{"formula": "WSb2O6", "sg": "Fmm2", "xc": "r2SCAN, an upper bound", "depth of the polar well [meV per atom]": 136.6, "barrier to reversing the polarisation [meV per atom]": 136.6}
{"formula": "SnTi2SrO6", "sg": "Amm2", "xc": "r2SCAN, an upper bound", "depth of the polar well [meV per atom]": 70.1, "barrier to reversing the polarisation [meV per atom]": 70.1}
{"formula": "Cu2InSbS4", "sg": "Cm", "xc": "r2SCAN+rVV10, an upper bound", "depth of the polar well [meV per atom]": 1.0, "barrier to reversing the polarisation [meV per atom]": 62.2}
{"formula": "alpha-lead orthovanadate", "sg": "C2", "xc": "r2SCAN+U, an upper bound", "depth of the polar well [meV per atom]": 11.9, "barrier to reversing the polarisation [meV per atom]": 11.9}
{"formula": "Sn2In3Cd6Cu3S14", "sg": "P1", "xc": "r2SCAN+rVV10, an upper bound", "depth of the polar well [meV per atom]": 6.7, "barrier to reversing the polarisation [meV per atom]": 77.2}